Calculated properties

Ru(acac)2(CO)2 adsorbed on Ru(10-15) precovered with 4.1 CH3 per nm², 1.69 nm² cell, acac: acetylacetonate; rev-vdW-DF2 (remark: this method missed its lab check on clean surfaces; an adsorbed state may be short-lived); change in adsorption energy relative to the clean surface (positive = weaker binding): 1.01 eV
Fd-3m diamond doped to a level of 2.8×10²¹/cm³ by replacing 1.56% of its C with Te, ordered doping, neutral 3m-symmetry centers, lattice parameters constrained to undoped r2SCAN values, excluding spin-orbit coupling; TASK on r2SCAN geometries (remark: not checked against measurements; another form is close in energy, and other methods may prefer it); computed mean energy of the in-gap impurity band above the valence band maximum: 3.58 eV; computed onset of the in-gap impurity band (VBM set to zero): 3.06 eV; computed top of the impurity band in the band gap, measured from the valence band maximum: 3.82 eV; in-gap impurity band (IB) occupancy: 100 %; dopant (Te) contribution to the in-gap defect band: 35 %; total projected weight of the in-gap impurity states on Te's neighbors: 32 %
m-hafnium oxide, In_Hf-Ta_Hf, charge 0, atom: Ta with 7 O at 1.93 to 2.22 Å, part of the defect; HSE06 ΔSCF on r2SCAN geometries (remark: such values missed their lab check, which had only other elements; the frozen core may make Ta's shifts 10 to 20% too large); Ta 4f BE shift referenced to the tantalum-on-hafnium defect with charge +1: -0.33 eV
reaction NiCp(NO)(g) + 2 Al(CH3)3(g) + H2(g) → NiAl(s) + AlCp(g) + CO(g) + 1/2 N2(g) + 5 CH4(g); CCSD(T) with measured sublimation enthalpies and rev-vdW-DF2's formation energy of the solid; change in enthalpy on reaction, ΔH, at 298 K: -4.58 eV